| formula | system | method | remark | result |
|---|---|---|---|---|
| interfacial N dangling bond backed by two Al and one Ga, with H added, in Si3N4 on the polar faces of Al0.25Ga0.75N | d = 1.0 Å into Al0.25Ga0.75N, interface 2: N-polar Al0.25Ga0.75N(000-1)/Si3N4 | hybrid DFT (HSE06) | one site in one model; a lower structure may be missing; not checked against measurements | energy of reaction for passivation, with the atomic chemical potential fixed by H2 molecules and EF at the centre of the Al0.25Ga0.75N band gap (negative if energy is released) -2.15 eV |
| B on Si's site with added H near the interface of SiO2 on the polar faces of 4H-SiC | 3.7 Å into the 4H-SiC from interface 1, the Si face, (0001), of 4H-SiC against SiO2 | DFT (r2SCAN) | one site in one model; not checked against measurements | reaction energy ΔE for passivation with H2 molecules as the atom reservoir (ΔE < 0 if exothermic, EF at midgap in 4H-SiC) -0.40 eV |
| defect complex of Ge_Ga and H near the interface of amorphous HfO2 on amorphous InGaZnO4 | distance from interface 1 into the amorphous InGaZnO4: 2.9 Å | DFT (r2SCAN) | one site in one model; not checked against measurements | DFT reaction energy of passivation against H2 molecules, EF at mid-gap in amorphous InGaZnO4 (negative values exothermic) -1.34 eV |
| W on Zn's site with added H near the interface of amorphous HfO2 on amorphous InGaZn4O7 | 0.3 Å into the amorphous HfO2 from interface 1 | DFT (r2SCAN) | one site in one model; includes a wider rearrangement of the stack; the passivant doesn't stay bonded at the defect; not checked against measurements | DFT reaction energy of passivation against H2 molecules, EF at mid-gap in amorphous InGaZn4O7 (negative values exothermic) -1.00 eV |
| O-vacancy–2H complex near the interface of a SiO2 overlayer on GaN(1-100) | distance from interface 1 into the amorphous SiO2: 0.7 Å | hybrid DFT (HSE06) | one site in one model; includes a wider rearrangement of the stack; not checked against measurements | energy of reaction for passivation, with the atomic chemical potential fixed by H2 molecules and EF at the centre of the GaN band gap (negative if energy is released) -1.26 eV |